Ag2CuAl2 (space group #71) was studied in PET-MAD-S 1.6 (machine-learned potential), where its arithmetic mean of the Voigt and Reuss shear moduli equals 24.19 GPa, its VRH Young's modulus equals 66.93 GPa, its Voigt-Reuss-Hill Poisson ratio ν_VRH equals 0.383, its longitudinal sound velocity v_l (polycrystalline) equals 4.226 km/s, its aggregate shear-wave velocity V_S equals 1.838 km/s and its θ_D from the mean sound velocity equals 248.1 K.
Within DFT-PBE, the CuInS2(11-20) surface (space group #194) (d_slab = 5.9 Å) is found to have a conduction band minimum below the vacuum level of 4.48 eV. In the lab, CuInS2 (chalcopyrite, I-42d) shows an electron affinity of 4.04 eV.
Ga6PAs5 (space group P3m1) was studied in DFT-PBEsol, where its calculated largest spacing between adjacent energy levels near the Fermi level equals 0.569 eV and its calculated energy of the lowest unoccupied state relative to the highest occupied state equals 0.569 eV.
Within EAM (force field), the Cu(110) surface (d_slab = 6.3 Å) is found to have a specific surface energy of 1.47 J m⁻². In the lab, Cu (Fm-3m) shows a mean surface energy of 1.78 J/m².
Within DFT-r2SCAN, half-Heusler MgNiBi is found to have a density of states N(E) averaged over approximately E_F ± 0.2 eV of 0.493 states/eV per atom and a mean Fermi velocity ⟨v_F⟩ of 6.677 10⁵ m/s.
Within DFT-PBEsol, the MgCdSSe(11-20) surface (space group #160) (d_slab = 6.2 Å) is found to have a specific surface energy of 0.49 J m⁻².
Within PBE+D3(BJ), Al substituting for Ge (site 1 of 2) in Ge3Si3N8 (space group C2) (1 in 6) is found to have a calculated largest spacing between adjacent energy levels near the Fermi level of 2.892 eV and a calculated energy of the lowest unoccupied state relative to the highest occupied state of 0.000 eV.
Within PBE+D3(BJ), Hg2ZnSeTe2 (space group #44) (remark: doubtful: it includes the strain energy of another functional's geometry) is found to have a formation energy per atom of -0.21 eV per atom.
ordered TaAs0.5P0.5 (space group #44) was studied in DFT-PBEsol, where its density of states N(E) averaged over approximately E_F ± 0.4 eV equals 0.203 states/eV per atom.
Ba2ScTaS6 (space group #148) was studied in DFT-PBEsol, where its calculated E_g^dir equals 0.703 eV.
AlGa3N2P2 (space group P3m1) was studied in PET-OMAD-S (machine-learned potential), where its formation energy per atom equals -0.33 eV per atom.
Within DFT-PBEsol, Ti3SnO8 (space group #148) (remark: doubtful: the cell and its end members may not have kept one structure) is found to have a SnO2–TiO2 mixing energy (Pa-3 endmembers as reference) of 4.161 meV per atom.
Zr at the Hf position in HfNb2CN2 (space group #164) (site fraction 1/4) was studied in DFT-PBEsol, where its substitutional energy equals 0.01 eV.
Within DFT-r2SCAN, a thin (010)-oriented layer of ordered Hf0.5Zr0.5Si (about 11 Å thick, orientation given in the ordered crystal's axes, with tantalum in place of the outermost zirconium) is found to have an electron work function of 4.47 eV.
P at the As position (4-fold site) in InGaNAs (space group #156) (site fraction 1/8) was studied in DFT-PBEsol, where its unit cell dimension a equals 3.742 Å, its c-axis lattice parameter equals 12.38 Å, its mean dopant–neighbour distance over the 4 closest atoms equals 2.427 Å and its ΔV/V (per-atom volumes) equals -0.763 %.
A neutral Ca vacancy in calcite CaCO3 (space group #167) (40 atoms per supercell) was studied in DFT-PBEsol, where its net μ_spin per cell equals 2 Bohr magnetons and its maximum site-projected spin moment equals 0.131 Bohr magnetons.
A neutral Nb interstitial in Nb5Se4 (space group I4/m) (27-atom cell, Nb-rich) was studied in optB88-vdW (remark: doubtful: it includes the strain energy of another functional's geometry), where its ΔE_f equals 3.56 eV.
A neutral Zn-on-Pd antisite (site 1 of 2) in Pd6ZnHg (space group P-6m2) (24-atom cell) was studied in DFT (LDA) (remark: doubtful), where its density of states N(E) averaged over approximately E_F ± 0.4 eV equals 0.701 states/eV per atom.
Gd3Sc4InO12 (space group P3m1) was studied in B3LYP, where its calculated band gap equals 3.67 eV.
Within PET-OMat-S (machine-learned potential), a neutral N vacancy (next to 1 Al and 3 Ga) in GaAl2N3 (space group #156) (24 atoms per supercell, pure elements as reference) is found to have a ΔE_f of 2.94 eV.
Within DFT-PBE, a neutral P vacancy in ordered Ga0.5Al0.5P (space group #115) (32 atoms per supercell, pure elements as reference) is found to have a ΔE_f of 3.84 eV.
Within PET-OMat-S (machine-learned potential), the zinc-blende TaC(110) surface (d_slab = 8.5 Å) is found to have a specific surface energy of 2.04 J m⁻². When TaC (phase not stated) is measured, the mean surface energy is 1.29 J/m² (1373 K).
Within HSE06@PBE, a sheet of BeCl2 (space group P-3m1) (4 layers) is found to have a calculated E_g^dir of 7.650 eV.
Within DFT-PBEsol, a neutral Ru vacancy in Ru (space group Fm-3m) (27-atom cell) is found to have a density of states N(E) averaged over approximately E_F ± 0.4 eV of 1.053 states/eV per atom.
Within DFT-r2SCAN, the (010) surface of WMo2 (space group Fmmm) (8.9 Å film) is found to have a density of states N(E) averaged over approximately E_F ± 0.2 eV of 0.840 states/eV per atom.
Within DFT-PBEsol, a neutral Ga vacancy (site 3 of 4) in ordered In0.2Ga0.8Sb (space group #8) (30 atoms per supercell) is found to have a mean outward relaxation of the nearest neighbours around the defect of -0.339 Å and a maximum host-atom displacement of 0.440 Å.
Na4O12I3Br (space group #146) was studied in DFT-PBEsol, where its NaO3Br–NaO3I mixing energy (P213 endmembers as reference) equals 4.199 meV per atom.
trigonal Te (space group #152) was studied in PBE+D3(BJ), where its calculated energy of the lowest unoccupied state relative to the highest occupied state equals 0.016 eV.
the GaAlO3(0001) surface (space group #148) (d_slab = 17.9 Å) was studied in DFT-PBE, where its average nearest-neighbor distance equals 1.885 Å, its film thickness t from the outermost nuclear positions equals 15.93 Å and its shortest nearest-neighbor distance equals 1.793 Å.
The (010) surface of CoNiAlAs (space group Pmc21) (17.1 Å film) was studied in AM05 (remark: doubtful: it includes the strain energy of another functional's geometry), where its specific surface energy equals 2.45 J m⁻².
Within PBE+rVV10L, a thin (100)-oriented layer of MnAlGe (thickness: approx. 10 Å) is found to have a density of states N(E) averaged over approximately E_F ± 0.2 eV of 0.531 states/eV per atom, a spin polarization near the Fermi level of -11.29 % and a maximum site-projected spin moment of 2.745 Bohr magnetons.
the InGaAsSb(010) surface (space group #25) (d_slab = 6.6 Å) was studied in PET-OMAD-S (machine-learned potential), where its specific surface energy equals 0.52 J m⁻².